DFT results

ordered Cs0.5Rb0.5ZnP(11-20) surface (P-3m1, No. 164) (4.1 Å thick film) was studied in HSE06, where its electron affinity equals 1.2 eV.